Calculated properties

| formula | space group | system | functional | remark | result |
|---|---|---|---|---|---|
| NbMoS4 | P-6m2 | neutral S vacancy (next to 3 Nb), 24-atom cell | GFN1-xTB (tight binding) | - | N(E) within ~0.4 eV of E_F 0.435 states/eV per atom |
| Al4GaSb5 | R3m | - | DFT (LDA) | doubtful: it includes the strain energy of another functional's geometry | formation enthalpy -0.15 eV/atom |
| Ga2FeHf6 | P-62m | neutral vacant Ga site, 27-atom cell | AM05 | - | N(E) within ~0.4 eV of E_F 1.048 states/eV per atom |
| Pt3Te5Se | R3 | - | DFT-PBE | doubtful | N(E) within ~0.4 eV of E_F 0.406 states/eV per atom |